We ran r²SCAN ΔSCF on r²SCAN+rVV10 geometries on an In atom (bonded to 6 O) of gaseous tris(acetylacetonato)indium (In(acac)3) (isolated molecule) (remark: its lab check passed, but lacked some of these elements) and found that its In 3d5/2 binding energy shift relative to In bonded to 3 C in gas-phase trimethylindium is -0.72 eV, its initial-state part of the In 3d5/2 shift (relative to In bonded to 3 C in gaseous InMe3) is -0.66 eV and its final-state (screening) part of the In 3d5/2 shift (relative to In bonded to 3 C in gaseous InMe3) is -0.06 eV.